Computed values

compound & space group & theory & strongest Raman line [cm-1] & strongest Raman line percent of area & strongest Raman line efficiency [×10⁻⁹ per cm per sr] & total Raman efficiency [×10⁻⁹ per cm per sr] & mean electronic permittivity \\
\hline
Sr2BiAlS5 & Cmc21 & r²SCAN & 289 & 22 & 880 & 4000 & 5.86 \\
Zn4P6N12Se & I-43m & r²SCAN & 732 & 60 & 77 & 130 & 4.30 \\
NaSiBO4 & P63 & r²SCAN & 518 & 19 & 12 & 61 & 2.53 \\
N$_{3}$Sc$_{2}$Y & No. 71 & r²SCAN & 351 & 51 & 300 & 580 & 10.20 \\
tetragonal lithium metaborate & - & r²SCAN & 585 & 67 & 15 & 23 & 2.81 \\
MoN$_{4}$Sr$_{2}$Zn & No. 59 & r²SCAN & 916 & 34 & 750 & 2200 & 5.73 \\
Na2Ga2GeS6 & Fdd2 & r²SCAN & 306 & 35 & 500 & 1400 & 4.27 \\
LaIn(AsO4)2 & I-4 & r²SCAN & 813 & 28 & 160 & 580 & 4.02 \\
triclinic CaGe$_{2}$O$_{5}$ & - & r²SCAN & 825 & 20 & 64 & 320 & 3.54 \\
HfO$_{8}$Ti$_{3}$ & No. 2 & r²SCAN & 169 & 14 & 620 & 4300 & 6.22 \\
YAl2N3 & Cmc21 & r²SCAN & 513 & 25 & 89 & 350 & 5.05 \\
Br$_{2}$CY$_{2}$ & No. 166 & r²SCAN+rVV10 and r²SCAN & 277 & 61 & 4700 & 7800 & 6.72 \\